Computed values

## KAcCdSe3 (No. 11)
r2SCAN+rVV10 results
EFG tensor eigenvalue Vzz for K: 1.30 ×10²¹ V/m²
η of the EFG at K: 0.01
abs(CQ) for K: 1.89 MHz
maximum potassium nuclear quadrupole resonance (NQR) frequency: 0.944 MHz
EFG tensor eigenvalue Vzz for Cd: -4.48 ×10²¹ V/m²
η of the EFG at Cd: 0.65

## Cu2AuAl (Pmmn)
DFT (r2SCAN) results
worst-axis resistivity scaling figure of merit ρ0 × λ: 11.2 ×10⁻¹⁶ Ω m²

## TlMgTiBr6 (Cc)
r2SCAN+U+rVV10 shifted to the HSE06 gap results
long-wavelength refractive index: 1.95
optical permittivity ε_opt: 3.81
index of refraction n for 589 nm light: 2.03
Δn (long-wavelength limit): 0.021
589 nm birefringence: 0.029
direct absorption onset at α = 1 μm⁻¹: 2.71 eV

## Sr2Ag3AlGe4 (P-4m2)
DFT (r2SCAN) results
worst-axis resistivity scaling figure of merit ρ0 × λ: 101 ×10⁻¹⁶ Ω m²

## Ag3Au3In2 (No. 47)
DFT (r2SCAN) results
C44: 33.7 GPa
C55: 41.5 GPa
C66: 21.1 GPa

## K2MnBr2Cl2 (Immm)
r2SCAN+U+rVV10 shifted to the HSE06 gap results
index of refraction along a at a wavelength of 589 nm: 1.77
refractive index along the b axis at 589 nm: 1.75
refractive index at 589 nm for light polarized along c: 1.74

## CsFeBP2O8(OH) (No. 14)
r2SCAN+U results
largest local spin moment inside an integration sphere: 4.03 μB
average spin splitting in the highest 1 eV of occupied states: 0.013 eV
average spin splitting in the lowest 1 eV of unoccupied states: 0.001 eV
energy by which the best altermagnetic configuration is favored over the best non-altermagnetic one: 0.2 meV per magnetic atom

## Na6O(SO4)2 (No. 225)
DFT (r2SCAN) results
shear modulus G: 24.0 GPa
tensile modulus: 61.8 GPa
Poisson's ratio σ: 0.29
D_calc: 2.58 g/cm^3
bulk modulus: 48.7 GPa
universal elastic anisotropy (AU): 0.09

## LaCoO3 (No. 15)
r2SCAN+U results
hole eff. mass (6° from a): 1.7 m_0
mh* (6° from c*): 3.4 m_0
b-axis hole effective mass: 12 m_0

## NiIn10S10 (No. 55)
DFT (r2SCAN) results
electron effective mass along the c axis: 0.074 m_0
me*[010]: 0.31 m_0
a-axis electron effective mass: 0.39 m_0

## C14H12Co3N2O12 (P-1)
r2SCAN+rVV10 results
H–O nearest-neighbor distance: 0.97 Å
H–C nearest-neighbor distance: 1.08 Å
C–O nearest-neighbor distance: 1.25 Å
N–C nearest-neighbor distance: 1.34 Å
nearest-neighbour C–C distance: 1.38 Å
Co–O nearest-neighbor distance: 2.03 Å

## Zn2Ni9O13 (No. 12)
hybrid DFT (HSE06) results
max. abs. magnetic moment per Ni atom (within atomic spheres): 1.70 μB
max. abs. magnetic moment per O atom (within atomic spheres): 0.34 μB